r2SCAN meta-GGA gives Cu<sub>3</sub>Se<sub>2</sub>Te in P3m1, #156 a density of states N(E) averaged over approximately E<sub>F</sub> ± 0.4 eV of 0.336 states/eV per atom. r2SCAN meta-GGA predicts that Zn<sub>3</sub>Cd<sub>3</sub>S<sub>5</sub>Se in Pmm2, #25 (at 4 GPa) (remark: doubtful) has a density of states N(E) averaged over approximately E<sub>F</sub> ± 0.4 eV of 0.049 states/eV per atom. r2SCAN meta-GGA gives RuHfSr<sub>2</sub>O<sub>6</sub> in P4/mbm, #127 (+1% biaxial strain in the (001) plane) a density of states N(E) averaged over approximately E<sub>F</sub> ± 0.4 eV of 0.395 states/eV per atom, a strain energy per atom of 2.598 meV/atom and an average in-plane normal stress (+ tensile, − compressive) of 3.323 GPa. DFT (PBEsol) predicts that TaNb4VN6 in P-6 (-1% uniaxial strain along [1-100]) has a density of states N(E) averaged over approximately E<sub>F</sub> ± 0.4 eV of 0.222 states/eV per atom, a strain energy per atom of 1.493 meV/atom and a tension-positive uniaxial stress of -4.176 GPa.